Computed values

With DFT (r2SCAN), we obtain for a Ga atom (bonded to 5 O; to 4 O without the defect; 3.46 Å from the defect) at an O vacancy holding one H (charge -1; as H on metal; the missing O was bonded to 1 In, 1 Ga and 2 Zn; nearest metals In at 2.0 Å, Zn at 2.0 Å, Zn at 2.1 Å, Ga at 2.2 Å and Zn at 3.4 Å) in a-In–Ga–Zn–O with cation ratio In:Ga:Zn = 1:1:2 (remark: such values missed their lab check; a learned potential made the glass; metals trap two of the electrons, and in HSE06 such forms are almost never as stable as charge +1) a nuclear quadrupole coupling constant C_Q of ⁷¹Ga of 13.0 MHz and an electric field gradient asymmetry parameter of 0.43.

Calculations on a Ge atom (bonded to 2 Ge at 2.45 to 2.46 Å and 1 Si at 2.52 Å; 2.1 Å from the defect's centre; 6.3 Å into the Si0.5Ge0.5 from the interface) at a Ge vacancy (charge 0; 7.8 Å into the Si0.5Ge0.5 from the interface) in a stack of pseudomorphic Si0.5Ge0.5 on Si(001) with HSE06 ΔSCF (remark: atoms' shifts narrowly missed their lab check; one small model of the interface) yield a shift in the germanium 2p core-electron binding energy from its mean inside the pristine Si0.5Ge0.5 of -0.06 eV.

With DFT-PBEsol, we obtain for the band of the Ga-O stretch of O bonded to Ga and Mo (mixed with the skeletal bend at Mo bonded to As, Cl and two O; skeletal bend at Ga bonded to three As and O; one mode per cell) at the reacting site after the step MoO2Cl2 → MoO2Cl* + Cl* on bare GaAs(110) (1.4 nm² cell) (remark: the product may have lower forms) an average bond length for the stretching mode of 2.162 Å.

With hybrid DFT (HSE06), we obtain for Fe_Y in cubic Y2O3 [Ia-3] (charge -2, spin 3/2, on the Y site with 6 O at a mean 2.28 Å, about C1 symmetry, nucleus: O with 1 Fe at 2.14 Å and 3 Y at 2.22 to 2.28 Å, 2.14 Å from the atom with the most spin) an oxygen-17 hyperfine interaction tensor eigenvalue closest to zero of -1.62 MHz, an intermediate-magnitude principal value of the ¹⁷O hyperfine tensor of -4.28 MHz, a ¹⁷O A-tensor eigenvalue of largest magnitude of -5.22 MHz and a core contribution to the ¹⁷O Fermi contact term of 0.62 MHz.

Calculations on the band of the Ru-C stretch of C bonded to O and Ru (one mode per cell) at the reacting site before the step W(CO)5* → W(CO)4* + CO* (earlier: W(CO)6 dissociates at its bond to CO) on clean Ru(0001) (1.0 nm² cell) with DFT-PBEsol (remark: such values missed their lab check in r2SCAN+rVV10) yield a harmonic frequency of 491 cm-1.

With r2SCAN+rVV10, we obtain for a W atom (bonded to 4 N, and to O of the surface) of intact adsorbed W(NtBu)2(NMe2)2 on amorphous Al2O3 with 7.2 OH per nm² (coverage 0.45 per nm²) (remark: one small patch, and a learned potential made the glass; the surface is metastable, as it has a lower form; at best metastable, as a reacted form is lower) a min. W-N bond distance of 1.74 Å, a maximum bond distance r_max(W–N) of 2.22 Å, a d(W–O_surf) of 2.39 Å and a height above the topmost non-hydrogen atom of the adsorbate-free surface of 1.0 Å.

Calculations on Al_Ga in ZnInGaO4 [R3m] (ordered model, neutral, 1e20 defects/cm³) with PBEsol (partly with r2SCAN force constants) + T-matrix and Boltzmann transport (remark: the same calculation in r2SCAN missed its lab check; the real, disordered material conducts heat much less well) yield an average phonon-defect scattering rate at 1.5 THz due to the mass difference only of 0.20 ns⁻¹ and an average phonon-defect scattering rate at 3 THz due to the mass difference only of 1.0 ns⁻¹.

With r2SCAN+rVV10, we obtain for O2 adsorbed on Ge(110), with one H on each top Ge atom (coverage 0.74 per nm², intact) (remark: at best metastable, as a reacted form is lower in r2SCAN+rVV10) a net atoms-in-molecules (Bader) charge on the adsorbate of -0.02 e, an adsorbate-induced shift of the vacuum level of 0.00 eV and an absolute Hirshfeld spin moment of the adsorbate of 1.98 μ_B.

With LC-ωPBE, we obtain for silicon dangling bond with two Si neighbors and one O neighbor, near the interface of an Al2O3/SiO2 bilayer on Si(001) (0.5 Å into the Si from interface 1, the upper (001) face of Si against SiO2, total charge 0, reaction: Si• + H2 → Si-H + H) (remark: one path at one site in one model; the same calculation in HSE06 missed its lab check) a total-energy change from separated reactants to separated products of 0.79 eV.

Calculations on the gas-phase dissociation MoCl4(thf)2 → MoCl3(thf)2 + Cl (thf: tetrahydrofuran) with ωB97M-V//ωB97X-D3(BJ) (remark: not checked against measurements) yield a bond dissociation energy at 0 K of 2.83 eV.

Calculations on an O atom (bonded to 1 In and 3 Ga at 1.95 to 2.19 Å) in amorphous In-Ga oxide (In:Ga = 1:2) (defect-free, quenched sample 3) with r2SCAN with semicore states (remark: such values missed their lab check; a learned potential made the glass) yield a C_Q(¹⁷O) of 2.68 MHz.

Calculations on TaH(CH3)3Cl + H2 → TaH2(CH3)3 + HCl (gas-phase protonolysis) with CCSD(T)//ωB97X-D3(BJ) (remark: the same calculation in ωB97M-V missed its lab check on transition metals' reaction enthalpies) yield an enthalpy of reaction at 298 K of 171.7 kJ/mol.

With r2SCAN+rVV10, we obtain for the etch step *NH + HI(g) → I (held as an anion, near the surface but with no covalent bond to it) + *NH-H (HI splitting its H-I bond) on GaN(10-10) facet whose top Ga atoms each carry one NH2 and whose top N atoms each carry one H (0.99 nm² cell) a vacuum-aligned HOMO level of the starting slab of -5.09 eV and a slab conduction band minimum (CBM) including surface states, relative to vacuum, before reaction of -2.53 eV.

Calculations on the Ge_Al-Ga_Al complex in wurtzite AlN (charge 0, spin 1/2, about Cs symmetry, nucleus: Al with 4 N at 1.89 to 1.91 Å, 2.93 Å from the atom with the most spin, mean of 2 alike) with hybrid DFT (HSE06) (remark: this charge is never the stable one; the isotropic part lacks core polarization) yield a smallest-magnitude principal value of the ²⁷Al hyperfine tensor of -7.03 MHz, a principal ²⁷Al hyperfine coupling of second-largest magnitude of -11.9 MHz and a largest-magnitude principal value of the ²⁷Al hyperfine tensor of -12.0 MHz.

With RPBE on r2SCAN geometries, we obtain for an extra Si atom in amorphous Hf41Si11N48 (relaxed from the largest voids, mean over sites) (remark: not checked against measurements; a learned potential made the glass) a solution energy referenced to bulk Si of 0.95 eV.

With DD-r2SCAN, we obtain for the C_Si-B_Si complex in β-Si3N4 (net spin 1 μB at charge 0 and 0 μB at charge -1, in a metastable form at charge -1) (remark: the pair isn't bound at some charges) a (0/−1) charge transition level above the VBM of 2.28 eV and a (0/−1) charge transition level below the CBM of 4.67 eV.